Within r²SCAN, the (20-21) surface of ZrNbN2 (P63/mmc) is found to have a surface energy of 1.89 J/m2.

hafnon (HfO4Si) was studied in derived from HSE06, and from the study of self-trapping (r2SCAN, with the carrier's self-interaction removed), with any spin-orbit correction, where its calculated band gap, with any spin-orbit shift, less the depth of the self-trapped electron's level equals 5.91 eV.

Within G₀W₀@r2SCAN, K2DyCl5 (Pnma) (remark: 4f levels left out) is found to have a calculated band gap by G0W0 of 8.30 eV.

Within r2SCAN+rVV10, AgInS5Zn3 (C222_1, no. 20) is found to have a bulk modulus of 74 GPa.

Within r²SCAN, a (1 1 1)-oriented NZn3Zr3 surface (Fd-3m, no. 227) (remark: on the ZrZn side of (111), next to Zn and Zr) is found to have an energy of H2's fragments side by side in r2SCAN of -1.91 eV.

Within r²SCAN, Ge2HfRh3 (P6_3/mmc, no. 194) is found to have a net moment of 0.00 μB/atom.

As8CdGe16P24Zn15 (P1, no. 1) was studied in r2SCANh, where its calculated band gap with spin-orbit coupling equals 1.81 eV, its density equals 4.53 g/cm³ and its energy above competing phases equals 7 meV/atom.

Pd3Rb2S4 (Fddd, no. 70) was studied in r²SCAN, where its energy of formation equals -0.86 eV/atom.